crystal	space group	case	method	result
Sr3Ag3Zn7Ga	P1	close pair	r2SCAN	density of states within about 0.4 eV of the Fermi level 0.410 states/eV per atom
β-cristobalite silicon dioxide	#122	vanadium replacing silicon, 1-in-16 replacement	r2SCAN	theoretical gap between filled and empty levels 0.913 eV